Calculated properties

formula  symmetry  theory  volume [Å³ per atom]
Pd$_{4}$Au$_{4}$Bi  C2/m  MACE-MPA-0 (machine-learned potential)  17.8